DFT results

According to WC, Na3AuTe2 (space group R-3c, no. 167) has an elastic constant C13 of 12.56 GPa, an elastic constant C33 of 53.46 GPa, an elastic constant C44 of 8.33 GPa, a Poisson's ratio (Hill average) of 0.328, a longitudinal speed of sound in a polycrystal of 2.644 km/s and a transverse speed of sound in a polycrystal of 1.339 km/s.